Computed values

crystal, symmetry, functional, result
La8Cu2Al, C2/m, r2SCAN meta-GGA, absorptive part of the interband relative permittivity at 0.5 eV 100; absorptive part of the interband relative permittivity at 0.75 eV 71; absorptive part of the interband relative permittivity at 1 eV 52; absorptive part of the interband relative permittivity at 1.25 eV 42; absorptive part of the interband relative permittivity at 1.5 eV 34; absorptive part of the interband relative permittivity at 2 eV 23
Ti3PdAl2C, Fd-3m, r2SCAN meta-GGA, absorptive part of the interband relative permittivity at 0.5 eV 70; absorptive part of the interband relative permittivity at 0.75 eV 62; absorptive part of the interband relative permittivity at 1 eV 31; absorptive part of the interband relative permittivity at 1.25 eV 25; absorptive part of the interband relative permittivity at 1.5 eV 26; absorptive part of the interband relative permittivity at 2 eV 17
Pt2Zn, C2/m, r2SCAN meta-GGA, absorptive part of the interband relative permittivity at 0.5 eV 92; absorptive part of the interband relative permittivity at 0.75 eV 64; absorptive part of the interband relative permittivity at 1 eV 47; absorptive part of the interband relative permittivity at 1.25 eV 34; absorptive part of the interband relative permittivity at 1.5 eV 25; absorptive part of the interband relative permittivity at 2 eV 24
Pd3Zn5, Cmmm, r2SCAN meta-GGA, absorptive part of the interband relative permittivity at 0.5 eV 79; absorptive part of the interband relative permittivity at 0.75 eV 34; absorptive part of the interband relative permittivity at 1 eV 21; absorptive part of the interband relative permittivity at 1.25 eV 20; absorptive part of the interband relative permittivity at 1.5 eV 14; absorptive part of the interband relative permittivity at 2 eV 9.2
Cu4Zn3Al, I4/mmm, r2SCAN meta-GGA, absorptive part of the interband relative permittivity at 3 eV 16; absorptive part of the interband relative permittivity at 5 eV 4.8
Sr2Cu3AlGe4, P-4m2, r2SCAN meta-GGA, absorptive part of the interband relative permittivity at 0.5 eV 46; absorptive part of the interband relative permittivity at 0.75 eV 26; absorptive part of the interband relative permittivity at 1 eV 14; absorptive part of the interband relative permittivity at 1.25 eV 11; absorptive part of the interband relative permittivity at 1.5 eV 9.7; absorptive part of the interband relative permittivity at 2 eV 10
SrNb5O8, P4/m, r2SCAN meta-GGA, absorptive part of the interband relative permittivity at 3 eV 6.9; absorptive part of the interband relative permittivity at 5 eV 7.5
LaRhIn, P-62m, r2SCAN meta-GGA, absorptive part of the interband relative permittivity at 0.5 eV 93; absorptive part of the interband relative permittivity at 0.75 eV 52; absorptive part of the interband relative permittivity at 1 eV 27; absorptive part of the interband relative permittivity at 1.25 eV 24; absorptive part of the interband relative permittivity at 1.5 eV 19; absorptive part of the interband relative permittivity at 2 eV 20
Nb5Mo4Rh, P4/mmm, r2SCAN meta-GGA, absorptive part of the interband relative permittivity at 3 eV 20; absorptive part of the interband relative permittivity at 5 eV 19
Y3Au2Cd3, P-62m, r2SCAN meta-GGA, absorptive part of the interband relative permittivity at 0.5 eV 66; absorptive part of the interband relative permittivity at 0.75 eV 34; absorptive part of the interband relative permittivity at 1 eV 27; absorptive part of the interband relative permittivity at 1.25 eV 25; absorptive part of the interband relative permittivity at 1.5 eV 21; absorptive part of the interband relative permittivity at 2 eV 12
SrPt6Al12, R-3m, r2SCAN meta-GGA, absorptive part of the interband relative permittivity at 0.5 eV 36; absorptive part of the interband relative permittivity at 0.75 eV 24; absorptive part of the interband relative permittivity at 1 eV 24; absorptive part of the interband relative permittivity at 1.25 eV 28; absorptive part of the interband relative permittivity at 1.5 eV 31; absorptive part of the interband relative permittivity at 2 eV 25
KPt4Ge4, I422, r2SCAN meta-GGA, absorptive part of the interband relative permittivity at 0.5 eV 13; absorptive part of the interband relative permittivity at 0.75 eV 10; absorptive part of the interband relative permittivity at 1 eV 12; absorptive part of the interband relative permittivity at 1.25 eV 10; absorptive part of the interband relative permittivity at 1.5 eV 10; absorptive part of the interband relative permittivity at 2 eV 16